Simulation summary

With HSE06 hybrid DFT, we obtain for tetragonal Ta2NbVN4 (space group P4mm, no. 99) (remark: not the ground state; doubtful: it includes the strain energy of another functional's geometry) a formation energy of -1.0 eV/atom.
With AM05, we obtain for orthorhombic SrAg2GaGe (space group Imm2, no. 44) (remark: doubtful: it includes the strain energy of another functional's geometry) a formation energy of -0.3 eV/atom.
Calculations on cubic YHfInGa (space group F-43m, no. 216) with HSE06 hybrid DFT (remark: doubtful: it includes the strain energy of another functional's geometry) yield a formation energy of -0.3 eV/atom.
Calculations on tetragonal SrTi2Pt2 (space group I4/mmm, no. 139) with DFT-LDA yield a formation energy of -0.8 eV/atom.
With PET-OMat-S (machine-learned potential), we obtain for Hf3Sc2Zn (space group P4/mmm) a formation energy of 0.0 eV/atom.
With PET-OMat-S (machine-learned potential), we obtain for hexagonal Pt5Al (space group P-62m, no. 189) a formation energy of -0.4 eV/atom.
Calculations on tetragonal Hf2Au3Zn (space group P4mm, no. 99) with DFT (PBEsol) yield a formation energy of -0.4 eV/atom.
With MS-PBEl, we obtain for CaMn2Si2N (space group I4/mmm) (remark: not the ground state) a formation energy of -0.4 eV/atom.
Calculations on tetragonal BaPt2Al2 (space group I4/mmm, no. 139) with r2SCAN+SOC yield a formation energy of -1.0 eV/atom.
With r2SCAN meta-GGA, we obtain for monoclinic Nb3Al5As (space group C2, no. 5) a formation energy of -0.3 eV/atom.
Calculations on orthorhombic Na2SiS3 (space group Cmc2_1, no. 36) with MACE-MPA-0 (machine-learned potential) yield a formation energy of -1.0 eV/atom.
Calculations on tetragonal HfZr3V4N4 (space group I4mm, no. 107) with DFT (PBEsol) yield a formation energy of -1.3 eV/atom.